First-principles data

We ran r²SCAN on a Si dangling bond (backed by three Si, a centre of the Pb family) with B in place of the Si near the interface of structural model 3 of the Si(001)/SiO2 interface (0.9 Å deep in Si, measured from interface 1) (remark: one site in one model; one charge is only metastable; the same calculation in HSE06 missed its lab check) and found that its defect level (0/-1) above E_V of silicon is 0.79 eV.